Task: estimate the PBEsol result for Ag3La2GaO6 (C2/m).
Answer: static k value 14

Task: estimate the PBEsol result for rhombohedral ordered Zn$_{0.5}$Cd$_{0.5}$SnO$_3$ (R3) (remark: doubtful).
Answer: static k value 16